First-principles data

With r2SCAN, we obtain for an O atom (bonded to 1 In and 2 Ga; 3.84 Å from the defect) at an O vacancy (charge +2; the missing O was bonded to 2 Ga and 1 Zn; nearest metals Ga at 1.9 Å, Zn at 2.1 Å, Ga at 2.6 Å, Ga at 3.4 Å and Ga at 3.4 Å) in a-In–Ga–Zn–O with cation ratio In:Ga:Zn = 1:4:1 (remark: not checked against measurements; a learned potential made the glass; includes a lasting rearrangement of the glass; without the cell's charged background, about 0.2 eV higher per unit of positive charge; with the core hole its sign may differ) an initial-state oxygen 1s core-electron binding energy minus its mean value in the film without defects of -0.28 eV and an initial-state ΔBE(O 1s) vs. the same atom without the defect of 0.01 eV.
With PBEsol, we obtain for vacancy-compensated Ba-doped Pca2₁ ZrO2, Ba on 6.25% of cation sites and vacancies on 3.12% of O sites ((001) film at 0% biaxial strain, one quasi-random Zr30Ba2O62 cell, lowest unconstrained path found for polarization reversal in 32 formula units) (remark: not checked against measurements) a polarization reversal barrier of 24.8 meV per formula unit.
Calculations on an O atom (bonded to 1 In, 1 Ga and 2 Zn; 3.12 Å from the defect) at two interstitial H from a split H2 (charge 0; as one H on metal and a hydroxyl; the metals nearest to either H are Zn at 1.6 Å, Ga at 2.4 Å, Zn at 2.5 Å, Ga at 2.6 Å and Zn at 2.7 Å) in low-density a-InGaZnO4 (ρ = 5.53 g/cm³) with r2SCAN (remark: such values missed their lab check; a learned potential made the glass) yield an oxygen-17 quadrupolar coupling C_Q of -4.50 MHz and an asymmetry parameter η of the electric field gradient tensor of 0.50.
Calculations on an interstitial carbon atom (C_{i}) in orthorhombic lead zirconate (in the growth that favours it most, with chemical potentials relative to the elements of -0.09 eV for C) with r2SCAN with HSE06 band edges (remark: a lower state may be missing; not checked against measurements) yield a charge-state -2 formation energy (EF at the VB maximum) of 9.37 eV and a formation energy ΔEf with the Fermi level at the center of the bandgap of 2.26 eV.
Calculations on the Si-terminated ZrSi2(021) surface with one Si atom at 5.6 Å depth replaced by Hf (axes c < a < b, Hf relaxes off the site) with r2SCAN+rVV10 on rescaled rev-vdW-DF2 geometries (remark: the same calculation in rev-vdW-DF2 missed its lab check on pure metals) yield a formation energy of substitutional Hf on the Si site (referenced to the elemental solids) of 1.60 eV.
Calculations on an O atom (bonded to 2 Ga and 1 Zn; 2.88 Å from the defect) at an O vacancy holding one H (charge +1; as H on metal; the missing O was bonded to 2 Ga and 1 Zn; nearest metals Ga at 1.7 Å, Zn at 2.0 Å, Ga at 2.5 Å, Zn at 2.9 Å and Ga at 3.1 Å) in amorphous oxide of Ga and Zn in the atomic ratio 2:1 with LAK on r2SCAN geometries (remark: such values missed their lab check; a learned potential made the glass; includes a lasting rearrangement of the glass) yield an oxygen-17 quadrupolar coupling C_Q of 5.54 MHz.
With r2SCAN+rVV10, we obtain for the reaction Ga(CH3)3(g) → Ga(CH3)2* + CH3* (dissociative adsorption; Ga(CH3)2 goes to the Ge atom and CH3 to the Sn atom) at neighbouring atoms of two dimers in one row (bare Ge and bare Sn) on otherwise H-terminated Ge(001)-(2×1) (2.56 nm² cell) a Ga–Ge distance for the bond formed in the reaction, in the product of 2.44 Å and a C–Sn distance for the bond formed in the reaction, in the product of 2.17 Å.
Calculations on the fluorine-nitrogen pair (FO–NO) in theta-alumina (C2/m) (charge +1, spin 1/2, on the O site with 3 Al at a mean 1.83 Å and the O site with 3 Al at a mean 1.79 Å, about C1 symmetry, nucleus: Al with 4 O at 1.86 to 1.99 Å and 1 N at 1.88 Å, 1.88 Å from the atom with the most spin) with PBEsol on HSE06 geometries (remark: the isotropic part lacks core polarization) yield an isotropic hyperfine parameter a for ²⁷Al of -30.3 MHz and a ²⁷Al anisotropic hyperfine constant b (A∥ = a + 2b) of -0.69 MHz.
Calculations on a C atom (in CO; bonded to O, and to O of the surface) of reacted dicobalt hexacarbonyl tert-butylacetylene (split into C10H10Co2O4 (on Ir), CO (on Ir and O) and CO2 (with O from the slab, with no bond to the surface)) on p(2×2)-O/Ir(111) (0.25 ML, fcc hollow) (coverage 0.98 per nm²) with RPBE ΔSCF on r2SCAN+rVV10 geometries (remark: not checked against measurements; other products may be lower) yield a core-level C 1s binding-energy shift (relative to C bonded to O and Co in gaseous CCTBA, a mean over 6 such atoms, after adding the adsorbate-free surface's work function) of 1.22 eV.
With TASK on r2SCAN+rVV10 geometries, we obtain for HfS2:Cl (space group P-3m1) with Cl substituting 2.08% of S, [Cl_S] = 6.2×10²⁰ cm⁻³ (bulk layered crystal, periodic array of neutral dopants, at the undoped r2SCAN+rVV10 lattice, no spin-orbit coupling) (remark: not checked against measurements) an energy shift on doping of the lowest component of the split conduction band minimum of -0.071 eV, an unfolded spectral weight of the lowest component of the split conduction band minimum of 28 %, a ΔE of the second-lowest split CBM level (doped minus undoped) of -0.021 eV, a spectral weight carried by the second-lowest level arising from the conduction-band-edge splitting of 62 %, a doping-induced shift of the third-lowest CBM sublevel of 0.141 eV and a share of spectral weight in the third-lowest sublevel of the split CBM of 10 %.
Calculations on a nickel-on-boron substitution (NiB) in cubic boron nitride (net spin 2 μB at charge -1 and 1 μB at charge -2) with HISS yield a generalised configuration coordinate offset ΔQ between the -1 and -2 charge states of 0.63 amu^½ Å and a largest single-atom relaxation between charge states -1 and -2 of 0.06 Å.
With r2SCAN, we obtain for Mo_{i} diffusion in wurtzite gallium nitride (P6_3mc) (path: the lowest for long-range travel within one plane, charge +2) (remark: a rival form or path lies close; the supercell may bias an open shell's anisotropy; not checked against measurements) a lowest principal value of the elastic dipole difference, saddle point minus orientation-averaged ground state (positive = expansive) of 0.7 eV, an intermediate principal value of the saddle-point elastic dipole tensor relative to the orientation-averaged ground state (positive = expansive) of 3.1 eV and a largest principal value of the saddle-point elastic dipole tensor relative to the orientationally averaged ground-state dipole tensor (positive for lattice expansion) of 14.0 eV.
With r2SCAN, we obtain for Ta on Ti's site in tetragonal SrTiO3 (I4/mcm) (charge +1) (remark: such values missed their lab check) a ΔEB(O 1s) relative to the perfect crystal (initial state, mean of 6 atoms 2.0 Å from the defect centre) of 0.23 eV and a ΔEB(O 1s) relative to the perfect crystal (initial state, mean of 2 atoms 4.3 Å from the defect centre) of 0.06 eV.
Calculations on an O atom (neighbours Ga at 1.89 Å (which has 4 O), Zn at 1.93 Å (3 O), In at 2.24 Å (5 O), In at 2.32 Å (5 O); 3.08 Å from the defect) at an O vacancy with one H 6.0 Å away (charge -1; as H on metal; the missing O was bonded to 1 In and 2 Ga; the metals nearest to the vacant site are In at 2.0 Å, Zn at 2.3 Å, Ga at 2.5 Å, Ga at 3.0 Å and In at 3.1 Å) in amorphous In-Ga-Zn oxide (In:Ga:Zn = 2:3:1) with LAK ΔSCF on r2SCAN geometries (remark: not checked against measurements; a learned potential made the glass; it may ionize in a larger cell; metals trap two of the electrons, and in HSE06 such forms are almost never as stable as charge +1; without the cell's charged background, about 0.2 eV higher per unit of positive charge) yield an O 1s core-level shift (CLS) from the mean O binding energy in the pristine film of 0.83 eV.
With RPBE on rescaled r2SCAN geometries, we obtain for Br trapped at a vacancy of Al in cubic ruthenium aluminide (RuAl) (Pm-3m) (remark: not checked against measurements; the small cell strains the interstitial, raising its energy; the lone vacancy reconstructs, with one Ru atom moved from its own site to a site of Al) a log₁₀ cv for 50% Br trapping at 100 °C (cv in vacancies per host atom) of -81.1, a log₁₀ cv for 50% Br trapping at 400 °C (cv in vacancies per host atom) of -44.8 and a log₁₀ cv for 50% Br trapping at 800 °C (cv in vacancies per host atom) of -27.9.
With BEEF-vdW on rev-vdW-DF2 geometries, we obtain for an ordered monolayer of the sulfonic acid C4H10O3S (R-SO3H → RSO3* + ½ H2, R = butyl) on bare Al(111) (4.84 molecules per nm², 1 per cell) (remark: not checked against measurements) a Φ_bare of 4.32 eV.